plasma-free ALD of iridium on (111)-oriented iridium using cyclopentadienyliridium dicarbonyl and then HCHO, doses: 10 Pa for 2 s then 100 Pa for 10 s, with 5 s purges / a mean-field microkinetic model on rev-vdW-DF2 (worse than guessing on published processes) (remark: this model missed its lab check; the precursor already loosens a ligand as it lands; the model has no sink for the precursor's carbon, so any that stays limits growth; no growth of Ir, with solid C favoured; that may be false, as this functional puts deposition too far uphill) / net Ir growth per cycle (100 °C): 0.00 atoms/nm² / net Ir growth per cycle (200 °C): 0.00 atoms/nm² / net Ir growth per cycle (300 °C): 0.00 atoms/nm² / net Ir growth per cycle (400 °C): 0.00 atoms/nm²